Simulation summary

## InGaZnO$_4$ with an amorphous structure, O atom (bonded to 1 In, 1 Ga and 1 Zn; 3.62 Å from the defect) at an O vacancy holding one H (charge -1; as H on metal; the missing O was bonded to 1 In, 1 Ga and 1 Zn; nearest metals Ga at 1.4 Å, In at 1.7 Å, Zn at 2.2 Å, Zn at 3.3 Å and In at 3.5 Å)
r2SCAN results
remark: not checked against measurements; a learned potential made the glass; metals trap two of the electrons, and in HSE06 such forms are almost never as stable as charge +1; without the cell's charged background, about 0.2 eV higher per unit of positive charge; with the core hole its sign may differ
initial-state O 1s binding energy relative to the average for oxygen in the defect-free film: -0.61 eV
change in the atom's initial-state O 1s binding energy on introducing the defect: 0.05 eV